Computed values

stack of HfO2 (monoclinic, (010) orientation) between TiN(001) electrodes with its oxygen content raised by 3.7 atoms/nm², O atom (bonded to 2 Hf at 2.08 to 2.14 Å and 1 Ti at 2.08 Å; 2.5 Å from the defect's centre; 2.0 Å into the monoclinic HfO2(010) from the electrode's outer plane) at an O vacancy (2.0 Å into the monoclinic HfO2(010) from the electrode's outer plane) in a stack
functional: PBEsol ΔSCF on r2SCAN geometries
remark: atoms' shifts narrowly missed their lab check; one small model of the interface; a lower structure may be missing
defect-induced shift in the O 1s binding energy of the same atom: 0.11 eV
O 1s ΔBE, initial-state part (with defect minus without, same atom): 0.10 eV
O 1s chemical shift due to final-state effects, relative to the same atom in the defect-free system: 0.01 eV

a-Si3N4 with 4.3 NH2/nm² and 4.3 NH/nm², reaction [C4H10O3Si]H* + HfCp(NMe2)3 → [C4H10O3Si]Hf(C5H5)(NMe2)2* + HNMe2 (HfCp(NMe2)3 = (cyclopentadienyl)tris(dimethylamido)hafnium) at a full inhibitor layer of butyltrihydroxysilane (bound by Si(nBu)(OH)3 + NH2* → SiC4H11O3* + NH3; 3.4 per nm²), in-plane cell area 1.16 nm²
functional: rev-vdW-DF2//r2SCAN+rVV10
remark: not checked against measurements; an unconfirmed saddle; its edge-sharing tetrahedra may be unusually reactive; one patch of a glass that a learned potential made; the slab has a lower form
E_TS relative to the separated reactants: 0.23 eV
barrier height measured from the adsorbed state: 0.86 eV

the aqueous cleavage of the Ga-As bond of Ga(OH)2(H2O)-AsH2 (a cluster model of GaAs) by HBr, 3 further explicit waters, etchant at 1 mol/L, its parts already together, a path on which the metal first binds the new group
functional: PBE0-D3(BJ)/SMD//B3LYP-D4
remark: this method missed its lab check; includes the metal's uptake of water; the metal may hold too few waters
Gibbs free energy of the reactant complex relative to the separated reactants at 25 °C: -29.4 kJ mol⁻¹
relative Gibbs energy of TS1 (Ga-Br formation, 25 °C, separated reactants taken as zero): -13.7 kJ mol⁻¹
free energy of intermediate 1 (bond not yet cleaved, new ligand other than water bound to the metal) at 25 °C with respect to the separated reactants: -51.4 kJ mol⁻¹
G(TS2) − G(separated reactants) for H transfer at 25 °C: 17.5 kJ mol⁻¹
relative free energy of the bond-intact second intermediate bearing a new non-aqua ligand on the metal (25 °C, sum of isolated reactants set to zero): -8.2 kJ mol⁻¹
Gibbs free energy of the product complex relative to the separated reactants at 25 °C: -26.9 kJ mol⁻¹

SiMe3Cl adsorbed on aminated monoclinic HfO2(001), with 3.8 bridging NH2 and 3.8 bridging OH per nm², coverage 0.95 per nm², reacted: split into SiC3H9 (on N) and Cl (on Hf), 1 Si-Cl bond opened
functional: ωB97M-V//r2SCAN+rVV10
remark: not checked against measurements; the surface is metastable, as it has a lower form; other products may be lower
reactive adsorption energy E_ads vs. gas-phase adsorbate (more negative = stronger binding): -1.15 eV

fluorite-type niobium dihydride, geometry optimized at the r²SCAN level
functional: r2SCAN+SOC
ρ₀λ product (constant mean free path approximation): 8.19 ×10⁻¹⁶ Ω m²

bare Rh(111) slab, surface Rh atom (bonded to 9 Rh, and to O of the adsorbate; 0.1 Å above the adsorbate-free surface's top heavy atom) beside intact adsorbed AlMe2(OiPr), adsorbed at an areal density of 1.01/nm²
functional: r2SCAN+rVV10
remark: partly dissociated, with a bond stretched by over 18%; at best metastable, as a reacted form is lower
shortest Rh-Rh bond distance: 2.65 Å
Rh-Rh bond length (max): 2.78 Å
rhodium–oxygen bond distance to the adsorbate: 2.12 Å

bare C54-TiSi2(001), surface Ti atom (bonded to 5 Si, and to O of the adsorbate; level with the adsorbate-free surface's top heavy atom) beside reacted O2 (split into 2 × O (on Si and Ti)), coverage 0.64 per nm²
functional: r2SCAN+rVV10
remark: the thin slab distorts; the surface is metastable, as it has a lower form; other products may be lower
minimum bond distance r_min(Ti–Si): 2.51 Å
longest Ti–Si bond length: 2.76 Å
titanium–oxygen bond distance to the adsorbate: 1.83 Å

gaseous COBr, name: bromooxocarbon
functional: PBE0-D3(BJ)//ωB97X-D3(BJ)
remark: not checked against measurements
vertical ionization energy: 10.30 eV
EA_vert: 2.09 eV
electron affinity (adiabatic, anion in loosely held pieces): 3.20 eV
anion vertical detachment energy (anion consists of loosely bound fragments): 3.39 eV

isolated neutral Si–Cu atom pair, lowest state found, E(AB) − E(A) − E(B)
functional: scalar-relativistic PBE0
remark: not checked against measurements
potential energy of interaction with the atoms 1.8 Å apart: -0.982 eV
potential energy of interaction with the atoms 2 Å apart: -2.002 eV

V_O–N complex near the a-Al2O3/a-InGaZn4O7 interface, 1.9 Å deep in a-Al2O3, measured from interface 1
functional: HSE
remark: one site in one model
total spin moment in charge state +3: 0.00 μB
shortest bond length of the N atom, to O, charge state +3: 1.416 Å
IAO-based partial atomic charge on N at total charge +3: -0.20 e

GeH4 adsorbed on Si(111), with one H on each top Si atom, coverage 0.87 per nm², intact
functional: r2SCAN+rVV10
minimum nonbonded Ge(ads)···H(surf) distance: 3.03 Å
largest change in Ge–H bond distance upon adsorption: 0.002 Å

benzotriazole adsorbed on bare β-Mo2N(001), adsorbed without dissociation, 0.69/nm²
functional: r2SCAN+rVV10
remark: this method missed its lab check; the surface is metastable, as it has a lower form
adsorbate binding energy E_b (more negative = stronger binding): -3.20 eV

amorphous In-Ga-Zn oxide (In:Ga:Zn = 2:1:3), O atom (bonded to 2 In and 1 Ga; 3.33 Å from the defect) at interstitial H (charge -1; as H on metal; nearest metals Zn at 1.6 Å, Zn at 1.9 Å, Zn at 2.8 Å, Zn at 3.0 Å and In at 3.1 Å)
functional: HSE06 on r2SCAN geometries
remark: such values missed their lab check; a learned potential made the glass; the structure isn't a minimum in HSE06; usually not the lowest form at this charge
¹⁷O C_Q: 5.18 MHz

reaction NbBr5(g) + Si2Cl6(g) + 11/2 H2(g) → NbSi2(s) + 5 HBr(g) + 6 HCl(g)
functional: ωB97M(2) with measured sublimation enthalpies and rev-vdW-DF2's formation energy of the solid
remark: the same calculation in ωB97M-V missed its lab check
heat of reaction at 298 K (ΔH): 5.39 eV

gaseous ScF2
functional: PBE0-D3(BJ)
dipole moment of the molecule, μ: 2.93 D
energy of the highest occupied molecular orbital: -5.12 eV
computed HOMO–LUMO gap: 2.80 eV
E_ZPVE: 9.1 kJ mol⁻¹
S°_298: 277 J/(mol K)
harmonic wavenumber of the strongest infrared band: 715 1/cm

3C-silicon carbide [F-43m], gold interstitial, lowest-energy state along the hop path
functional: r²SCAN
remark: not checked against measurements
relaxation volume of the defect with charge +1, electron chemical potential at the VBM: 17.9 Å3
relaxation volume at charge +1, Fermi level at the bottom of the conduction band: 17.4 Å3